Computed values

bare (100) face of MgO, surface Mg atom (bonded to 5 O, and to F of the adsorbate; level with the adsorbate-free surface's top heavy atom) beside reacted F2 (split into 2 × F (on Mg)), adsorbed at an areal density of 0.71/nm² | PBEsol ΔSCF on r2SCAN+rVV10 geometries (remark: its lab check passed, but had no case like this; its calibration, in a metal, may not carry over; other products may be lower) | Mg 2p3/2 BE (vs. E$_{vac}$ of the adsorbate-free surface, one-point calibration to experiment) 54.06 eV